At the r2SCAN+U level, LiMnFeF6 (P321) shows a wavenumber of the softest optical mode at Γ across the two spin configurations of 88 1/cm and a spin-induced phonon frequency shift at the Gamma point of 19 1/cm.